At the r2SCAN meta-GGA level, ScMgPd$_2$ [No. 123] shows a plasma energy of 6.2 eV, a root mean square Fermi speed of 0.78 ×10⁶ m/s, a states of both spins at Fermi level of 0.42 per eV per atom, an electron phonon coupling lambda of 0.24, a transport electron phonon coupling of 0.30 and a phonon energy below which half of the transport coupling lies of 10 meV.

At the r2SCAN meta-GGA level, Li$_3$SrMnN$_3$ [No. 148] (remark: without LO-TO splitting) shows a highest zone-center phonon of 797 cm-1.

At the HSE06 + SOC level, n-type carriers in LiCaAlN$_2$ [No. 14] shows a Seebeck coefficient at 900 K (doping 1e+18 per cm³) of -705 μV/K, a Seebeck coefficient at 900 K (doping 1e+19 per cm³) of -507 μV/K, a Seebeck coefficient at 900 K (doping 1e+20 per cm³) of -310 μV/K and a Seebeck coefficient at 900 K (doping 1e+21 per cm³) of -127 μV/K.

At the r²SCAN + SOC level, holes in SrZrSi3O9 [P-6c2] shows a Seebeck coefficient at 300 K (doping 1e+18 per cm³) of 707 μV/K, a Seebeck coefficient at 300 K (doping 1e+19 per cm³) of 509 μV/K, a Seebeck coefficient at 300 K (doping 1e+20 per cm³) of 310 μV/K and a Seebeck coefficient at 300 K (doping 1e+21 per cm³) of 116 μV/K.